α-quartz SiO$_{2}$, C atom occupying a Si lattice site paired with a H interstitial defect (C$_{Si}$–H$_{i}$), net spin 1 μB at charge 0 and 0 μB at charge -1, in a metastable form at charge 0 by r2SCAN (remark: one charge is never the lowest (negative U)) -> configuration coordinate displacement ΔQ for the 0/-1 transition 2.46 amu^½ Å, maximum atomic displacement between charge states 0 and -1 0.49 angstrom
4H-SiC (P63mc), P on C's site next to interstitial C, on the hexagonal site of C, net spin 0 μB at charge +1 and 1 μB at charge 0 by DD-r2SCAN (remark: may be a broken-symmetry spin state; it has rearranged away from the named sites) -> configuration coordinate displacement ΔQ for the +1/0 transition 4.52 amu^½ Å, maximum atomic displacement between charge states +1 and 0 0.54 angstrom
wurtzite GaN (P6$_{3}$mc), Be atom occupying a Ga lattice site paired with a Ga vacancy (Be$_{Ga}$–V$_{Ga}$), net spin 2 μB at charge +2 and 1 μB at charge +1 by DD-r2SCAN (remark: the same atoms are lower as another defect) -> configuration coordinate displacement ΔQ for the +2/+1 transition 1.98 amu^½ Å, maximum atomic displacement between charge states +2 and +1 0.19 angstrom